We ran r2SCAN on the (111) NiPtSi2 surface (space group P2_1/m) (nonmagnetic calculation) and found that its E_vac − EF is 4.90 eV.
We ran r2SCAN on the (110) BeWO4 surface (space group F-43m) and found that its VBM depth below vacuum is 8.71 eV.